First-principles data

r2SCAN gives an O atom (of a hydroxyl; neighbours Zn at 1.94 Å (which has 4 O), In at 2.14 Å (6 O), Zn at 2.14 Å (5 O); H at 0.986 Å; 0.99 Å from the defect) at interstitial H (charge +1; as a hydroxyl; nearest metals In at 2.4 Å, Zn at 2.5 Å, Zn at 2.6 Å, In at 2.6 Å and Ga at 2.7 Å) in am-InGaZnO<sub>4</sub> (remark: such values missed their lab check; a learned potential made the glass) a ¹⁷O quadrupolar coupling constant C_Q of -4.73 MHz and an electric-field-gradient (EFG) asymmetry η of 0.81.